DFT results

Q: What does rev-vdW-DF2 give for a neutral sodium-site vacancy (VNa) in antifluorite disodium oxide (48-atom simulation cell, O-rich chemical potentials) (remark: doubtful: it includes the strain energy of another functional's geometry)?
A: The formation energy is 0.33 eV.

Task: estimate the PET-OMat-S+D3(BJ) (machine-learned potential) result for a neutral titanium-site vacancy (VTi) in tetragonal TiS2 (titanium(IV) sulfide) [No. 141] (24-atom simulation cell, S-rich chemical potentials).
Answer: formation energy 3.12 eV

Q: What does DFT-PBE give for a neutral oxygen-site vacancy (VO) in tetragonal ZnCr2O4 (zinc chromite) [No. 141] (28-atom cell, chemical potentials of the pure elements)?
A: The formation energy is 4.50 eV.

Q: What does DFT-PBE give for the neutral vacancy (VSi) (site 2 of 2) in silicon-XII ((0001) biaxial strain ε = -1%, 32-atom cell, relative to the pure elements) (remark: doubtful: it includes the strain energy of another functional's geometry)?
A: The formation energy is 2.13 eV.

Q: What does WC give for a neutral gallium-site vacancy (VGa) (site 1 of 3) in orthorhombic Ga5BAs6 [No. 25] (24-atom cell, chemical potentials of the pure elements) (remark: doubtful: it includes the strain energy of another functional's geometry)?
A: The formation energy is 2.68 eV.

Q: What does DFT-r2SCAN give for a neutral selenium-site vacancy (VSe) (next to 2 Ga and 4 In) in tetragonal InGaSe2 [No. 123] (32-atom cell, chemical potentials of the pure elements) (remark: doubtful: it includes the strain energy of another functional's geometry)?
A: The formation energy is 1.11 eV.

Q: What does AM05 give for a neutral O vacancy (next to 2 Zr) in Pb2ZrTiO6 [Pmm2] (30-atom cell, from the pure elements) (remark: doubtful: it includes the strain energy of another functional's geometry)?
A: The formation energy is 5.30 eV.

Task: estimate the PET-OMat-S+D3(BJ) (machine-learned potential) result for a neutral scandium-site vacancy (VSc) (site 2 of 2) in tetragonal YSc2InN4 [No. 119] (32-atom cell, chemical potentials of the pure elements).
Answer: formation energy 9.05 eV

Q: What does MACE-MPA-0 (machine-learned potential) give for a neutral Sc-on-In antisite in ScZnInO4 [R3m] (28-atom cell, from the pure elements)?
A: The formation energy is -4.53 eV.

Q: What does DFT-PBEsol give for the neutral oxygen self-interstitial (O_i) in low cristobalite (silicon dioxide) (24-atom simulation cell, O-rich chemical potentials)?
A: The formation energy is 1.82 eV.

Task: estimate the SevenNet-0 (machine-learned potential) result for a neutral silicon-site vacancy (VSi) in orthorhombic SiGe [No. 51] (-1.2% equibiaxial strain in (100) ∥ cubic {110}, supercell size: 32 atoms, μ at the Si-rich limit).
Answer: formation energy 1.58 eV

Task: estimate the DFT-PBEsol result for the neutral carbon interstitial (C_i) in epsilon-triiron nitride (24-atom simulation cell, N-rich chemical potentials) (remark: doubtful).
Answer: formation energy 0.18 eV